Computed values

formula  symmetry  system  theory  calculated energy gap [eV]
WRuNi2Ge2 (tungsten ruthenium nickel germanide)  P4mm  -  HSE06  0.00
NaBa3Ta2O9  P-3m1  +3.6% shear strain between [1-100] and [11-20]  PBEsol  0.00
Ba2IrO6 (barium iridium oxide)  Fm-3m  +4.5% biaxial strain in the (110) plane, other dimensions held  HISS  0.00
Co4PtNi intermetallic  P-6m2  -  r2SCAN+SOC  0.00